Calculated properties

Crystal & Symmetry & Functional & Remark & Result & measured \\
\hline
N$_2$NaNb & P6$_3$/mmc & r2SCAN+rVV10 & - & G 97.9 GPa; Young's modulus 240 GPa & - \\
PS$_3$Zn & P4$_2$ & r²SCAN & - & calculated density 2.24 g/cm^3; cohesive energy per atom 3.19 eV/atom & PS3Zn (monoclinic, C2/m): density 3.18 g/cm³ \\
CH$_3$NH$_3$GeCl$_3$ perovskite & R3m & HSE06 & - & theoretical bandgap energy 3.5 eV & - \\
CrF$_4$Na & P2$_1$/c & a study of an altermagnet's splitting in HSE06 (with r2SCAN+U's k-mesh correction) & from a coarse k-mesh & HSE06-calculated average altermagnetic (AM) splitting of opposite-spin bands 0.006 eV & - \\
NNaO$_2$ & Imm2 & DD-r2SCANH & - & E$_g$^dir − E$_g$ (DD-r2SCANH) 0.20 eV & - \\
CFe$_3$Ti$_2$V & I4$_1$/amd & r²SCAN & - & theoretical bandgap energy 0.0 eV & - \\
ScZr2CS2 & R-3m & r²SCAN & - & bulk modulus 146 GPa & - \\
CaMgO$_8$U$_2$ & C2/m & r²SCAN & - & theoretical bandgap energy 2.0 eV & - \\